Task: estimate the HSE06 ΔSCF on r2SCAN geometries result for a Zn atom (neighbours O at 1.90, 2.03 and 2.09 Å; H at 1.60 Å; nearest metal Zn at 2.60 Å; 1.6 Å from the defect) at an O vacancy holding one H (charge -1; as H on metal; the missing O was bonded to 1 In, 1 Ga and 2 Zn; nearest metals Zn at 1.8 Å, In at 2.0 Å, Ga at 2.2 Å, Zn at 2.3 Å and In at 3.4 Å) in amorphous InGaZnO₄ cooled from the melt at 270 K/ps (remark: not checked against measurements; a learned potential made the glass; it may ionize in a larger cell; metals trap two of the electrons, and in HSE06 such forms are almost never as stable as charge +1; includes a lasting rearrangement of the glass; without the cell's charged background, about 0.2 eV higher per unit of positive charge).
Answer: XPS chemical shift ΔEb of the Zn 2p level relative to its mean in the defect-free film -0.03 eV